Relaxed structures from a DFT study of interstitial H at the As core of the Lomer edge dislocation in GaAs (F-43m)

They can include metastable forms and reference structures, such as a clean host or a free molecule. Learned potentials proposed many of the starting structures, and made any amorphous part.

The defect in the dipole's cell (As280Ga280H, net moment 1 μB), relaxed in r2SCAN:
561
Lattice="19.9079 -20.1493 -2.0116 19.9108 20.1493 1.9971 0 0 16.0337" pbc="T T T"
Ga 19.948 -18.003 -0.008
As 22.042 -16.567 -0.009
As 18.076 -16.505 -0.007
Ga 24.432 -12.29 -0.009
Ga 20.442 -12.249 -0.008
Ga 16.544 -12.143 -0.006
Ga 12.629 -11.981 -0.006
As 26.512 -10.895 -0.009
As 18.532 -10.755 -0.006
As 22.456 -10.813 -0.008
As 10.614 -10.675 -0.005
As 14.637 -10.679 -0.006
Ga 8.634 -6.674 -0.004
Ga 12.599 -6.676 -0.005
Ga 16.5 -6.562 -0.008
Ga 20.37 -6.478 -0.007
Ga 24.39 -6.48 -0.008
Ga 28.508 -6.414 0.001
Ga 32.586 -6.393 -0.01
As 10.617 -5.362 -0.004
As 6.729 -5.223 -0.003
As 14.505 -5.224 -0.005
As 18.36 -5.034 -0.008
As 22.325 -5.032 -0.004
As 26.393 -5.019 0.022
As 34.693 -4.977 -0.013
As 30.542 -4.879 -0.006
Ga 9.397 -1.239 -0.005
Ga 11.832 -1.239 -0.004
Ga 5.551 -0.823 -0.002
Ga 15.672 -0.821 -0.006
Ga 1.539 -0.741 -0.001
Ga 19.682 -0.73 -0.002
Ga 23.745 -0.671 0.01
Ga 37.322 -0.697 -0.014
Ga 27.83 -0.637 -0.006
Ga 33.247 -0.624 -0.011
As 19.553 -19.403 1.996
Ga 18.294 -15.092 1.997
Ga 22.256 -15.144 1.995
As 20.33 -13.67 1.996
As 24.344 -13.743 1.994
As 16.474 -13.52 1.998
Ga 18.53 -9.361 1.997
Ga 22.457 -9.369 1.997
Ga 26.505 -9.407 1.995
Ga 10.614 -9.334 2
Ga 14.627 -9.333 1.998
As 8.608 -8.015 2.001
As 12.624 -8.018 1.999
As 16.579 -7.931 1.997
As 20.473 -7.9 1.998
As 24.469 -7.935 1.998
As 28.519 -7.899 2.003
Ga 10.616 -4.03 2
Ga 6.845 -3.862 2.001
Ga 14.386 -3.863 1.999
Ga 18.159 -3.621 1.997
Ga 22.129 -3.592 1.996
Ga 26.241 -3.521 1.998
Ga 34.829 -3.519 1.991
Ga 30.542 -3.375 1.994
As 8.792 -2.513 2
As 12.44 -2.513 2
As 5.12 -2.214 2.002
As 16.109 -2.212 1.998
As 20.048 -2.142 1.996
As 24.059 -2.118 1.997
As 36.991 -2.117 1.99
As 28.234 -2.024 1.998
As 32.833 -2.02 1.992
Ga 8.18 1.907 2.002
Ga 13.044 1.911 1.999
Ga 4.052 2.097 2.003
Ga 17.172 2.107 2
Ga 21.185 2.16 2.003
Ga 25.111 2.22 2.003
Ga 35.93 2.209 1.991
Ga 28.787 2.678 1.997
Ga 32.256 2.674 1.992
As 10.614 3.103 2
As 6.239 3.465 2.002
As 14.987 3.469 1.999
As 19.087 3.596 2
As 23.056 3.656 1.998
As 26.765 3.934 1.995
As 34.279 3.929 1.991
As 30.522 4.273 1.993
Ga 8.602 7.71 2.002
Ga 12.633 7.716 2.002
Ga 16.698 7.884 2.01
Ga 20.695 7.917 1.999
Ga 24.595 8.015 1.997
Ga 28.509 8.169 1.992
As 10.618 9.234 2.003
As 14.624 9.27 2.005
As 18.681 9.348 1.999
As 22.609 9.403 1.997
As 26.504 9.473 1.995
Ga 24.645 13.588 1.995
Ga 16.763 13.685 1.999
Ga 20.773 13.679 1.997
As 18.823 15.125 1.997
As 22.787 15.114 1.996
Ga 19.947 -18.003 4
As 22.042 -16.567 3.999
As 18.076 -16.505 4.001
Ga 24.431 -12.291 3.998
Ga 20.441 -12.249 4.001
Ga 16.544 -12.143 4.001
Ga 12.629 -11.98 4.004
As 26.51 -10.896 3.997
As 18.531 -10.754 4.001
As 22.455 -10.814 4
As 10.614 -10.675 4.005
As 14.637 -10.678 4.003
Ga 8.633 -6.674 4.005
Ga 12.598 -6.676 4.003
Ga 16.499 -6.563 4.002
Ga 20.37 -6.474 4
Ga 24.386 -6.47 3.999
Ga 28.486 -6.39 3.998
Ga 32.58 -6.389 3.997
As 10.616 -5.362 4.004
As 6.728 -5.223 4.005
As 14.504 -5.225 4.003
As 18.357 -5.034 4.001
As 22.322 -5.026 4
As 26.365 -4.981 3.999
As 34.69 -4.976 3.995
As 30.533 -4.871 3.997
Ga 9.398 -1.239 4.004
Ga 11.832 -1.239 4.004
Ga 5.551 -0.823 4.006
Ga 15.674 -0.819 4.002
Ga 1.539 -0.741 4.008
Ga 19.686 -0.734 4.001
Ga 23.729 -0.69 4.001
Ga 37.321 -0.697 3.994
Ga 27.811 -0.626 3.998
Ga 33.245 -0.623 3.996
As 7.748 0.527 4.006
As 13.479 0.53 4.003
As 3.676 0.695 4.008
As 17.55 0.7 4.001
As 21.581 0.751 4.001
As 25.615 0.829 3.999
As 35.434 0.825 3.995
As 29.277 1.34 3.999
As 31.765 1.335 3.996
Ga 10.616 4.629 4.004
Ga 6.401 4.906 4.006
Ga 14.828 4.913 4.003
Ga 18.877 5.018 4.002
Ga 22.837 5.073 4
Ga 26.677 5.309 3.999
Ga 34.37 5.302 3.995
Ga 30.524 5.574 3.997
As 8.581 6.206 4.005
As 12.65 6.209 4.003
As 16.789 6.418 4.003
As 20.802 6.492 4.001
As 24.662 6.636 4
As 28.516 6.836 3.998
As 32.534 6.835 3.996
Ga 10.626 10.735 4.009
Ga 14.638 10.759 4.005
Ga 18.684 10.794 4.002
Ga 22.611 10.798 4
Ga 26.516 10.819 3.999
As 16.674 12.225 4.003
As 24.565 12.22 3.999
As 12.634 12.265 4.006
As 20.67 12.256 4.001
Ga 22.981 16.526 4
Ga 19.011 16.557 4.002
As 21.093 18.003 4.001
As 19.553 -19.403 6.004
Ga 18.294 -15.092 6.005
Ga 22.255 -15.144 6.003
As 20.33 -13.67 6.005
As 24.344 -13.742 6.002
As 16.474 -13.52 6.005
Ga 18.53 -9.361 6.005
Ga 22.458 -9.369 6.003
Ga 26.505 -9.407 6
Ga 10.615 -9.332 6.009
Ga 14.627 -9.333 6.007
As 8.607 -8.016 6.01
As 12.624 -8.017 6.008
As 16.579 -7.931 6.007
As 20.473 -7.9 6.003
As 24.469 -7.935 6
As 28.519 -7.899 5.992
Ga 10.616 -4.03 6.008
Ga 6.845 -3.862 6.009
Ga 14.386 -3.863 6.007
Ga 18.159 -3.62 6.005
Ga 22.129 -3.592 6.003
Ga 26.24 -3.521 6
Ga 34.829 -3.52 5.999
Ga 30.542 -3.375 6
As 8.792 -2.512 6.008
As 12.44 -2.513 6.008
As 5.12 -2.214 6.011
As 16.109 -2.212 6.006
As 20.048 -2.142 6.006
As 24.059 -2.119 6.005
As 36.991 -2.117 5.998
As 28.234 -2.024 5.998
As 32.833 -2.021 6
Ga 8.18 1.907 6.01
Ga 13.044 1.91 6.006
Ga 4.052 2.097 6.012
Ga 17.172 2.107 6.002
Ga 21.185 2.16 5.999
Ga 25.111 2.22 5.994
Ga 35.93 2.209 5.998
Ga 28.787 2.678 6.001
Ga 32.256 2.674 5.999
As 10.615 3.103 6.008
As 6.238 3.465 6.01
As 14.987 3.469 6.006
As 19.087 3.596 6.005
As 23.056 3.656 6.002
As 26.765 3.934 6.003
As 34.279 3.929 5.999
As 30.522 4.273 6.002
Ga 8.601 7.71 6.008
Ga 12.634 7.713 6.006
Ga 16.698 7.883 5.997
Ga 20.695 7.917 6.002
Ga 24.595 8.015 6.003
Ga 28.509 8.168 6.004
As 10.62 9.229 6.008
As 14.624 9.268 6.003
As 18.682 9.348 6.004
As 22.609 9.403 6.003
As 26.504 9.473 6.003
Ga 24.644 13.589 6.003
Ga 16.761 13.685 6.007
Ga 20.772 13.679 6.006
As 18.822 15.125 6.006
As 22.786 15.114 6.005
Ga 19.947 -18.003 8.008
As 22.041 -16.567 8.007
As 18.075 -16.505 8.009
Ga 24.431 -12.291 8.006
Ga 20.441 -12.249 8.009
Ga 16.543 -12.143 8.01
Ga 12.628 -11.981 8.012
As 26.512 -10.896 8.004
As 18.531 -10.755 8.009
As 22.456 -10.813 8.007
As 10.613 -10.675 8.013
As 14.636 -10.679 8.011
Ga 8.634 -6.674 8.014
Ga 12.599 -6.675 8.012
Ga 16.5 -6.562 8.012
Ga 20.37 -6.478 8.008
Ga 24.39 -6.48 8.005
Ga 28.508 -6.414 7.994
Ga 32.588 -6.395 8.002
As 10.617 -5.362 8.012
As 6.728 -5.224 8.013
As 14.505 -5.224 8.012
As 18.36 -5.034 8.01
As 22.325 -5.032 8.004
As 26.394 -5.019 7.977
As 34.693 -4.978 8.003
As 30.543 -4.88 7.999
Ga 9.398 -1.239 8.013
Ga 11.832 -1.239 8.012
Ga 5.551 -0.823 8.015
Ga 15.672 -0.821 8.01
Ga 1.539 -0.741 8.016
Ga 19.682 -0.73 8.004
Ga 23.745 -0.671 7.992
Ga 37.322 -0.697 8.002
Ga 27.83 -0.637 8.002
Ga 33.247 -0.624 8.003
As 7.748 0.527 8.014
As 13.478 0.531 8.011
As 3.676 0.695 8.016
As 17.546 0.702 8.007
As 21.572 0.763 8.015
As 25.631 0.833 7.997
As 35.434 0.826 8.003
As 29.28 1.339 8.005
As 31.767 1.335 8.004
Ga 10.613 4.63 8.011
Ga 6.4 4.906 8.014
Ga 14.82 4.915 8.006
Ga 18.845 5.059 7.977
Ga 22.839 5.076 8
Ga 26.672 5.302 8.01
Ga 34.37 5.303 8.003
Ga 30.522 5.573 8.006
As 8.58 6.207 8.012
As 12.645 6.211 8.011
As 16.767 6.439 7.999
As 20.799 6.494 8.005
As 24.663 6.638 8.008
As 28.511 6.832 8.009
As 32.532 6.834 8.005
Ga 10.627 10.734 8.008
Ga 14.642 10.753 8.009
Ga 18.683 10.792 8.008
Ga 22.61 10.796 8.008
Ga 26.515 10.819 8.008
As 16.674 12.224 8.01
As 24.564 12.219 8.007
As 12.637 12.262 8.01
As 20.669 12.254 8.009
Ga 22.981 16.526 8.009
Ga 19.011 16.556 8.01
As 21.093 18.003 8.009
As 24.14 -2.226 9.921
Ga 21.088 2.289 9.909
As 19.553 -19.403 10.013
Ga 18.293 -15.092 10.014
Ga 22.255 -15.144 10.012
As 20.33 -13.67 10.013
As 24.344 -13.742 10.011
As 16.473 -13.52 10.014
Ga 18.53 -9.363 10.014
Ga 22.46 -9.371 10.012
Ga 26.511 -9.41 10.008
Ga 10.615 -9.332 10.017
Ga 14.627 -9.333 10.015
As 8.607 -8.015 10.018
As 12.624 -8.017 10.016
As 16.58 -7.932 10.015
As 20.474 -7.903 10.011
As 24.475 -7.94 10.008
As 28.523 -7.899 10.006
Ga 10.619 -4.029 10.016
Ga 6.844 -3.864 10.017
Ga 14.391 -3.862 10.015
Ga 18.17 -3.621 10.014
Ga 22.137 -3.624 10.023
Ga 26.322 -3.599 9.981
Ga 34.835 -3.521 10.007
Ga 30.566 -3.388 10.004
As 8.792 -2.515 10.015
As 12.443 -2.511 10.017
As 5.121 -2.214 10.019
As 16.115 -2.209 10.017
As 20.069 -2.139 10.01
As 36.994 -2.117 10.006
As 28.268 -2.042 9.997
As 32.841 -2.022 10.008
Ga 8.177 1.906 10.018
Ga 13.03 1.913 10.013
Ga 4.051 2.097 10.02
Ga 17.145 2.108 10.003
Ga 25.092 2.204 9.984
Ga 35.929 2.21 10.007
Ga 28.781 2.672 10.007
Ga 32.256 2.678 10.006
As 10.609 3.105 10.016
As 6.237 3.465 10.018
As 14.971 3.473 10.014
As 19.014 3.659 9.984
As 23.046 3.661 10.011
As 26.751 3.923 10.016
As 34.279 3.931 10.007
As 30.515 4.27 10.01
Ga 8.602 7.71 10.016
Ga 12.632 7.715 10.015
Ga 16.7 7.88 10.012
Ga 20.692 7.916 10.009
Ga 24.592 8.014 10.013
Ga 28.508 8.169 10.011
As 10.618 9.233 10.014
As 14.625 9.267 10.015
As 18.68 9.348 10.013
As 22.606 9.402 10.012
As 26.502 9.473 10.012
Ga 24.644 13.588 10.011
Ga 16.763 13.684 10.015
Ga 20.773 13.678 10.014
As 18.823 15.125 10.014
As 22.786 15.114 10.013
Ga 19.947 -18.003 12.017
As 22.041 -16.566 12.016
As 18.076 -16.505 12.018
Ga 24.432 -12.291 12.015
Ga 20.442 -12.249 12.017
Ga 16.543 -12.144 12.019
Ga 12.628 -11.981 12.02
As 26.513 -10.895 12.014
As 18.531 -10.755 12.018
As 22.456 -10.814 12.016
As 10.613 -10.676 12.02
As 14.636 -10.68 12.019
Ga 8.634 -6.673 12.022
Ga 12.6 -6.674 12.02
Ga 16.5 -6.563 12.019
Ga 20.368 -6.485 12.017
Ga 24.406 -6.49 12.015
Ga 28.511 -6.413 12.014
Ga 32.589 -6.395 12.014
As 10.618 -5.361 12.021
As 6.729 -5.223 12.022
As 14.507 -5.223 12.02
As 22.336 -5.05 12.016
As 18.363 -5.035 12.018
As 26.398 -5.012 12.016
As 34.695 -4.978 12.012
As 30.546 -4.879 12.014
Ga 9.392 -1.243 12.021
Ga 11.823 -1.242 12.021
Ga 24.326 -1.076 12.018
Ga 5.551 -0.823 12.023
Ga 15.64 -0.819 12.019
Ga 19.598 -0.785 12.018
Ga 1.539 -0.741 12.024
Ga 27.904 -0.664 12.014
Ga 37.323 -0.697 12.01
Ga 33.25 -0.626 12.013
H 22.576 0.411 12.02
As 7.747 0.527 12.023
As 13.459 0.535 12.02
As 3.676 0.695 12.024
As 17.509 0.708 12.018
As 35.436 0.826 12.011
As 25.693 0.863 12.015
As 21.167 1.034 12.019
As 29.296 1.342 12.016
As 31.779 1.34 12.012
Ga 10.612 4.63 12.021
Ga 6.4 4.906 12.023
Ga 14.818 4.915 12.019
Ga 18.855 5.052 12.019
Ga 22.828 5.076 12.017
Ga 26.669 5.305 12.016
Ga 34.369 5.302 12.012
Ga 30.52 5.571 12.014
As 8.58 6.208 12.021
As 12.644 6.213 12.02
As 16.771 6.432 12.02
As 20.798 6.497 12.017
As 24.658 6.635 12.017
As 28.51 6.832 12.015
As 32.53 6.833 12.013
Ga 10.629 10.734 12.02
Ga 14.642 10.753 12.02
Ga 18.683 10.791 12.018
Ga 22.609 10.795 12.017
Ga 26.515 10.819 12.016
As 16.675 12.224 12.019
As 24.564 12.219 12.016
As 12.638 12.262 12.02
As 20.669 12.254 12.018
Ga 22.981 16.526 12.017
Ga 19.013 16.556 12.019
As 21.094 18.003 12.017
As 19.553 -19.403 14.021
Ga 18.294 -15.092 14.022
Ga 22.256 -15.144 14.02
As 20.33 -13.67 14.022
As 24.344 -13.742 14.02
As 16.474 -13.52 14.023
Ga 18.53 -9.363 14.023
Ga 22.46 -9.371 14.021
Ga 26.511 -9.41 14.02
Ga 10.615 -9.332 14.024
Ga 14.627 -9.333 14.023
As 8.607 -8.015 14.026
As 12.624 -8.017 14.024
As 16.58 -7.933 14.023
As 20.474 -7.903 14.023
As 24.475 -7.94 14.023
As 28.523 -7.898 14.022
Ga 10.619 -4.029 14.025
Ga 6.845 -3.864 14.027
Ga 14.391 -3.863 14.025
Ga 18.17 -3.621 14.021
Ga 22.136 -3.625 14.009
Ga 26.323 -3.599 14.05
Ga 34.835 -3.521 14.016
Ga 30.565 -3.387 14.022
As 8.792 -2.515 14.026
As 12.443 -2.511 14.025
As 5.121 -2.214 14.027
As 16.114 -2.209 14.02
As 20.069 -2.139 14.025
As 36.994 -2.117 14.015
As 28.267 -2.041 14.031
As 32.84 -2.021 14.018
Ga 8.177 1.906 14.027
Ga 13.03 1.913 14.027
Ga 4.051 2.097 14.029
Ga 17.145 2.109 14.032
Ga 25.093 2.204 14.046
Ga 35.929 2.21 14.016
Ga 28.78 2.672 14.025
Ga 32.256 2.678 14.019
As 10.609 3.106 14.026
As 6.237 3.465 14.027
As 14.97 3.474 14.026
As 23.045 3.66 14.023
As 26.751 3.923 14.016
As 34.279 3.931 14.017
As 30.515 4.27 14.018
Ga 8.603 7.71 14.026
Ga 12.633 7.715 14.026
Ga 16.7 7.88 14.028
Ga 20.692 7.916 14.026
Ga 24.592 8.015 14.021
Ga 28.508 8.169 14.019
As 10.619 9.233 14.026
As 14.625 9.267 14.026
As 18.68 9.348 14.024
As 22.607 9.402 14.022
As 26.502 9.473 14.019
Ga 24.645 13.588 14.02
Ga 16.764 13.683 14.024
Ga 20.773 13.678 14.022
As 18.824 15.125 14.023
As 22.787 15.114 14.021
As 24.139 -2.227 14.115
Ga 21.087 2.289 14.127
As 19.013 3.66 14.055
As 7.748 0.527 16.031
As 13.477 0.531 16.028
As 3.676 0.695 16.033
As 17.546 0.702 16.028
As 21.571 0.763 16.022
As 25.632 0.832 16.034
As 35.434 0.826 16.02
As 29.28 1.339 16.027
As 31.767 1.335 16.021
Ga 10.613 4.63 16.032
Ga 6.401 4.906 16.031
Ga 14.819 4.916 16.033
Ga 22.838 5.076 16.033
Ga 26.672 5.303 16.022
Ga 34.37 5.303 16.022
Ga 30.522 5.572 16.022
As 8.58 6.208 16.031
As 12.644 6.213 16.031
As 16.766 6.439 16.041
As 20.799 6.494 16.03
As 24.662 6.638 16.025
As 28.511 6.832 16.021
As 32.532 6.834 16.021
Ga 10.629 10.734 16.031
Ga 14.643 10.753 16.031
Ga 18.683 10.792 16.029
Ga 22.61 10.796 16.026
Ga 26.515 10.819 16.024
As 16.675 12.224 16.028
As 24.565 12.22 16.024
As 12.638 12.262 16.031
As 20.67 12.254 16.027
Ga 22.982 16.526 16.025
Ga 19.013 16.556 16.027
As 21.094 18.004 16.026
Ga 18.844 5.06 16.061
